Relaxed structures from a DFT study of atomic Si adsorbed on Si-terminated Mo3Si(110) precovered with 14.8 Si per nm²

They can include metastable forms and reference structures, such as a clean host or a free molecule. Learned potentials proposed many of the starting structures, and made any amorphous part.

A slab (Mo48Si45), relaxed in rev-vdW-DF2 with the first 32 atoms held:
93
Lattice="11.9807 0 0 -3.9936 11.2955 0 0 0 22.5" pbc="T T F"
Si 5.99 0 6
Si 9.984 1.412 6
Si 1.997 2.824 6
Si 5.99 4.236 6
Si -1.997 5.648 6
Si 1.997 7.06 6
Si 5.99 8.472 6
Si -1.997 9.884 6
Mo 0.499 0.706 6.865
Mo 3.494 0.706 6.865
Mo -0.499 3.53 6.865
Mo 8.486 3.53 6.865
Mo 4.493 6.354 6.865
Mo 7.488 6.354 6.865
Mo 0.499 9.178 6.865
Mo 3.494 9.178 6.865
Mo 7.987 0.706 7.729
Mo 5.99 2.118 7.729
Mo 3.994 3.53 7.729
Mo 1.997 4.942 7.729
Mo 0 6.354 7.729
Mo -1.997 7.766 7.729
Mo 7.987 9.178 7.729
Mo 5.99 10.589 7.729
Mo 1.498 2.118 8.594
Mo 10.483 2.118 8.594
Mo 6.489 4.942 8.594
Mo 9.485 4.942 8.594
Mo 2.496 7.766 8.594
Mo 5.491 7.766 8.594
Mo -1.498 10.589 8.594
Mo 1.498 10.589 8.594
Si 0.006 -0.001 9.439
Si -0.005 4.237 9.439
Si 4.006 5.655 9.444
Si 3.981 9.877 9.443
Si 3.992 1.405 9.458
Si 7.988 2.832 9.458
Si 8.004 7.052 9.455
Si -0.017 8.479 9.456
Mo 9.432 0.643 10.283
Mo 6.515 0.755 10.324
Mo 5.466 3.481 10.325
Mo 2.549 3.592 10.283
Mo 1.468 6.317 10.299
Mo -1.465 6.402 10.335
Mo -2.528 9.13 10.335
Mo 6.519 9.216 10.298
Mo 2.006 0.689 11.145
Mo 0 2.118 11.136
Mo 9.975 3.547 11.144
Mo 5.991 6.368 11.132
Mo 3.994 7.766 11.123
Mo 1.997 9.164 11.133
Mo 7.967 4.942 11.213
Mo 0.02 10.59 11.21
Mo 0.377 4.882 12.109
Mo 7.611 10.65 12.108
Mo 4.402 2.024 12.172
Mo 7.578 2.212 12.17
Mo 3.568 5.074 12.183
Mo 8.361 7.619 12.18
Mo -0.375 7.911 12.185
Mo 4.42 10.458 12.184
Si 9.972 1.253 12.61
Si 2.007 2.984 12.611
Si 1.984 6.966 12.7
Si 6.006 8.568 12.699
Si 6.108 0.111 12.754
Si 5.873 4.126 12.755
Si -1.912 5.839 12.822
Si -2.08 9.693 12.822
Si 0.761 1.089 13.565
Si -0.763 3.147 13.564
Si 3.077 0.395 13.691
Si 8.902 3.841 13.69
Si 5.101 6.47 13.674
Si 2.88 9.069 13.673
Si 7.364 5.795 13.799
Si 0.615 9.738 13.797
Si 5.992 2.121 14.271
Si 0.242 6.393 14.322
Si 7.755 9.135 14.318
Si 8.985 0.344 14.544
Si 3.009 3.884 14.542
Si 3.028 6.278 14.817
Si 4.956 9.243 14.814
Si 8.887 7.195 14.92
Si -0.881 8.328 14.944
Si 11.347 0.017 15.088
Si 0.644 4.212 15.081
Si 3.952 1.857 15.341
Si 8.035 2.372 15.336

A slab (Mo48Si45), relaxed in rev-vdW-DF2 with the first 32 atoms held:
93
Lattice="11.9807 0 0 -3.9936 11.2955 0 0 0 22.5" pbc="T T F"
Si 5.99 0 6
Si 9.984 1.412 6
Si 1.997 2.824 6
Si 5.99 4.236 6
Si -1.997 5.648 6
Si 1.997 7.06 6
Si 5.99 8.472 6
Si -1.997 9.884 6
Mo 0.499 0.706 6.865
Mo 3.494 0.706 6.865
Mo -0.499 3.53 6.865
Mo 8.486 3.53 6.865
Mo 4.493 6.354 6.865
Mo 7.488 6.354 6.865
Mo 0.499 9.178 6.865
Mo 3.494 9.178 6.865
Mo 7.987 0.706 7.729
Mo 5.99 2.118 7.729
Mo 3.994 3.53 7.729
Mo 1.997 4.942 7.729
Mo 0 6.354 7.729
Mo -1.997 7.766 7.729
Mo 7.987 9.178 7.729
Mo 5.99 10.589 7.729
Mo 1.498 2.118 8.594
Mo 10.483 2.118 8.594
Mo 6.489 4.942 8.594
Mo 9.485 4.942 8.594
Mo 2.496 7.766 8.594
Mo 5.491 7.766 8.594
Mo -1.498 10.589 8.594
Mo 1.498 10.589 8.594
Si -0.003 0.016 9.445
Si 4.011 5.638 9.429
Si 0.004 8.487 9.423
Si 3.993 9.89 9.428
Si 3.993 1.4 9.451
Si 7.985 2.821 9.467
Si -0.003 4.237 9.457
Si 7.975 7.041 9.474
Mo 9.419 0.656 10.31
Mo 6.52 0.761 10.332
Mo 5.474 3.474 10.31
Mo 2.527 3.594 10.325
Mo 1.487 6.322 10.343
Mo -1.485 6.404 10.306
Mo -2.54 9.108 10.313
Mo 6.544 9.228 10.281
Mo 2.006 0.71 11.107
Mo 4.01 7.76 11.069
Mo 2.033 9.145 11.109
Mo 0.013 2.118 11.179
Mo 9.959 3.496 11.163
Mo 7.989 4.916 11.194
Mo 6.012 6.354 11.21
Mo 0.009 10.573 11.213
Mo 0.376 4.844 12.122
Mo 3.605 5.169 12.138
Mo -0.351 7.876 12.066
Mo 4.388 10.413 12.144
Mo 7.572 10.697 12.133
Mo 4.37 2.057 12.155
Mo 8.489 7.662 12.338
Mo 7.517 2.106 12.355
Si 6.034 8.565 12.612
Si 9.948 1.254 12.694
Si 5.975 4.123 12.722
Si -1.905 5.735 12.739
Si -2.127 9.849 12.677
Si 2.009 11.259 12.713
Si 2.092 3.064 12.768
Si 1.99 7.026 12.824
Si 3.029 0.583 13.63
Si 0.757 1.177 13.597
Si -1.034 3.321 13.655
Si 2.845 9.089 13.728
Si 8.607 3.893 13.827
Si 5.047 6.604 13.797
Si 0.046 9.695 13.845
Si 7.362 5.939 13.857
Si 4.277 3.698 14.318
Si 0.134 6.31 14.293
Si 5.587 1.605 14.438
Si -1.591 7.953 14.366
Si 7.481 9.344 14.403
Si 8.527 0.32 14.465
Si 0.965 4.047 14.729
Si 4.975 9.107 14.74
Si 3.078 5.692 14.832
Si 11 0.317 14.892
Si 7.627 2.318 15.343
Si 8.374 7.457 15.432
Si 1.705 10.531 15.364

A slab (Mo48Si45), relaxed in rev-vdW-DF2 with the first 32 atoms held:
93
Lattice="11.9807 0 0 -3.9936 11.2955 0 0 0 22.5" pbc="T T F"
Si 5.99 0 6
Si 9.984 1.412 6
Si 1.997 2.824 6
Si 5.99 4.236 6
Si -1.997 5.648 6
Si 1.997 7.06 6
Si 5.99 8.472 6
Si -1.997 9.884 6
Mo 0.499 0.706 6.865
Mo 3.494 0.706 6.865
Mo -0.499 3.53 6.865
Mo 8.486 3.53 6.865
Mo 4.493 6.354 6.865
Mo 7.488 6.354 6.865
Mo 0.499 9.178 6.865
Mo 3.494 9.178 6.865
Mo 7.987 0.706 7.729
Mo 5.99 2.118 7.729
Mo 3.994 3.53 7.729
Mo 1.997 4.942 7.729
Mo 0 6.354 7.729
Mo -1.997 7.766 7.729
Mo 7.987 9.178 7.729
Mo 5.99 10.589 7.729
Mo 1.498 2.118 8.594
Mo 10.483 2.118 8.594
Mo 6.489 4.942 8.594
Mo 9.485 4.942 8.594
Mo 2.496 7.766 8.594
Mo 5.491 7.766 8.594
Mo -1.498 10.589 8.594
Mo 1.498 10.589 8.594
Si 0.002 0.011 9.445
Si 3.996 1.394 9.441
Si -0.007 4.23 9.444
Si 4.018 5.654 9.428
Si -0.009 8.485 9.426
Si 4.001 9.892 9.431
Si 7.984 2.822 9.463
Si 7.97 7.051 9.483
Mo 9.427 0.664 10.314
Mo 6.521 0.767 10.332
Mo 5.477 3.477 10.312
Mo 2.535 3.603 10.3
Mo 1.473 6.293 10.32
Mo -1.491 6.405 10.308
Mo -2.542 9.115 10.332
Mo 6.545 9.235 10.29
Mo 2.001 0.723 11.112
Mo 9.962 3.503 11.148
Mo 3.998 7.762 11.1
Mo 2.018 9.153 11.068
Mo 0.014 2.12 11.159
Mo 7.99 4.918 11.181
Mo 6.008 6.353 11.226
Mo 0.002 10.579 11.265
Mo 4.351 2.035 12.119
Mo 0.358 4.821 12.122
Mo 3.606 5.138 12.124
Mo -0.355 7.866 12.064
Mo 7.591 10.718 12.137
Mo 4.374 10.434 12.157
Mo 7.531 2.155 12.353
Mo 8.467 7.665 12.362
Si 6.025 8.603 12.628
Si 6.052 0.007 12.702
Si 9.978 1.278 12.685
Si 2.091 3.008 12.705
Si 5.957 4.128 12.739
Si -1.955 5.719 12.742
Si 1.967 6.968 12.735
Si -2.092 9.833 12.72
Si 3.237 0.386 13.741
Si 0.94 1.049 13.674
Si 10.794 3.35 13.666
Si 2.814 9.009 13.66
Si 5.037 6.679 13.842
Si 0.455 9.608 13.834
Si 8.485 3.922 13.891
Si 7.321 5.984 13.893
Si 0.063 6.298 14.23
Si 4.189 3.578 14.262
Si 8.576 0.387 14.447
Si 5.522 1.543 14.439
Si -1.542 8.068 14.379
Si 7.464 9.356 14.431
Si 0.898 3.785 14.597
Si 3.122 5.628 14.665
Si 4.926 9.193 14.748
Si 11.04 0.335 14.879
Si 7.543 2.276 15.368
Si 8.424 7.483 15.417
Si 1.26 5.594 16.193

A slab (Mo48Si45), relaxed in rev-vdW-DF2 with the first 32 atoms held:
93
Lattice="11.9807 0 0 -3.9936 11.2955 0 0 0 22.5" pbc="T T F"
Si 5.99 0 6
Si 9.984 1.412 6
Si 1.997 2.824 6
Si 5.99 4.236 6
Si -1.997 5.648 6
Si 1.997 7.06 6
Si 5.99 8.472 6
Si -1.997 9.884 6
Mo 0.499 0.706 6.865
Mo 3.494 0.706 6.865
Mo -0.499 3.53 6.865
Mo 8.486 3.53 6.865
Mo 4.493 6.354 6.865
Mo 7.488 6.354 6.865
Mo 0.499 9.178 6.865
Mo 3.494 9.178 6.865
Mo 7.987 0.706 7.729
Mo 5.99 2.118 7.729
Mo 3.994 3.53 7.729
Mo 1.997 4.942 7.729
Mo 0 6.354 7.729
Mo -1.997 7.766 7.729
Mo 7.987 9.178 7.729
Mo 5.99 10.589 7.729
Mo 1.498 2.118 8.594
Mo 10.483 2.118 8.594
Mo 6.489 4.942 8.594
Mo 9.485 4.942 8.594
Mo 2.496 7.766 8.594
Mo 5.491 7.766 8.594
Mo -1.498 10.589 8.594
Mo 1.498 10.589 8.594
Si 0.002 0.001 9.44
Si 4 1.396 9.428
Si -0.021 4.233 9.441
Si 3.998 5.651 9.444
Si 0.005 8.486 9.445
Si 3.993 9.875 9.448
Si 7.994 2.828 9.467
Si 7.992 7.061 9.472
Mo 9.437 0.654 10.298
Mo 6.523 0.771 10.331
Mo 5.475 3.482 10.3
Mo 2.512 3.577 10.313
Mo 1.463 6.307 10.318
Mo -1.483 6.401 10.305
Mo -2.515 9.124 10.345
Mo 6.555 9.22 10.301
Mo 1.981 0.743 11.089
Mo -0.014 2.119 11.131
Mo 1.995 9.191 11.128
Mo 9.944 3.51 11.204
Mo 7.972 4.947 11.177
Mo 6.004 6.376 11.153
Mo 3.972 7.762 11.156
Mo -0.021 10.6 11.201
Mo 4.363 2.006 12.085
Mo 0.364 4.772 12.117
Mo 3.609 5.042 12.113
Mo -0.367 7.848 12.132
Mo 4.384 10.495 12.132
Mo 7.601 10.722 12.157
Mo 7.508 2.203 12.313
Mo 8.451 7.713 12.326
Si 6.04 0.053 12.747
Si 9.961 1.269 12.667
Si 5.914 4.143 12.733
Si -1.971 5.758 12.727
Si 6.002 8.616 12.659
Si -2.044 9.871 12.742
Si 2.015 2.952 12.766
Si 1.906 6.824 12.78
Si 5.023 6.544 13.645
Si 3.289 8.661 13.553
Si 0.965 9.314 13.614
Si 3.399 0.299 13.736
Si 1.1 0.914 13.652
Si -0.998 3.257 13.731
Si 8.676 3.927 13.815
Si 7.362 5.947 13.798
Si 3.875 3.558 14.295
Si -0.2 6.215 14.299
Si 8.398 0.542 14.403
Si 5.597 1.909 14.367
Si -1.651 8.175 14.394
Si 7.331 9.434 14.461
Si 11.032 0.571 14.783
Si 0.944 4.16 14.79
Si 3.053 5.812 14.758
Si 4.88 9.602 14.974
Si 7.616 2.498 15.4
Si 8.32 7.507 15.364
Si 1.16 10.954 15.372
